Computed values

Crystal	Symmetry	System	Method	Remark	Result
InGaZnO4	P2/m	Al on Zn's site next to interstitial O, Ga and Zn ordered in rows, charge -1, on the O site with 2 Ga at 1.89 to 1.90 Å and 2 Zn at 1.99 to 2.34 Å, atom: O with 1 Al at 1.76 Å, 1 Ga at 1.79 Å and 1 Zn at 2.04 Å, part of the defect	HSE06 ΔSCF on r2SCAN geometries	such values missed their lab check	O 1s core-level binding energy shift relative to the average over O sites in the perfect crystal -1.79 eV
amorphous indium gallium zinc oxide with an atomic ratio of In:Ga:Zn = 5:1:6	-	O atom (neighbours Zn at 1.96 Å (which has 5 O), Zn at 2.05 Å (4 O), In at 2.16 Å (6 O), In at 2.24 Å (5 O)), defect-free, melt-quenched sample 1	HSE06 ΔSCF on r2SCAN geometries	not checked against measurements; a learned potential made the glass	O 1s core-level shift (CLS) from the mean O binding energy in the pristine film -0.19 eV